Calculated properties

formula & symmetry & system & functional & remark & result & measured \\
\hline
monoclinic ordered NiGe₀.₅Si₀.₅(010) surface & P2₁/m, no. 11 & d_slab = 3.4 Å & WC & - & density of electronic states g(E) within roughly 0.2 eV on either side of the Fermi level 0.650 states/eV per atom & - \\
orthorhombic NbPS & Immm, no. 71 & neutral lithium interstitial, 30-atom supercell, elemental reference states & PET-MAD-S 1.6 (machine-learned potential) & - & energy of formation -0.1 eV & - \\
hexagonal TaN (tantalum(III) nitride) & P6₃/mmc, no. 194 & - & PET-OMAD-S (machine-learned potential) & - & ΔEf -1.1 eV per atom & TaN (phase not stated): formation enthalpy = -252.4 kJ/mol (298 K) \\
TiSnS4 & P-3m1 & neutral S vacancy (next to 3 Ti), 24-atom cell & LDA & doubtful: the moment doesn't fit the electron count, so bands are partly filled on this k-mesh & total spin magnetic moment of the cell 1.153 μ_B; highest spin moment of any atom 0.332 μ_B & - \\